{"formula": "CrLiC₂O₆", "sg": "R32", "xc": "LDA", "maximum local spin moment [μ_B]": 2.854}